First-principles data

According to PBEsol on HSE06 geometries, a Cl atom occupying a C lattice site paired with the H interstitial in 4H-SiC (4H polytype, q = -1, S = 1/2, hexagonal C site, near-C1 symmetry) has a summed spin population Σρ(C) of 0.34 electrons, a summed spin population Σρ(Cl) of 0.02 electrons, a summed spin population Σρ(H) of 0.00 electrons and a summed spin population Σρ(Si) of 0.64 electrons.
At the DD-PBE0 on HSE06 geometries level, O at a substitutional site in diamond (C) (charge state +1, total spin 1/2, approximate point group C3v) shows a summed spin population Σρ(C) of 0.92 electrons and a summed spin population Σρ(O) of 0.08 electrons.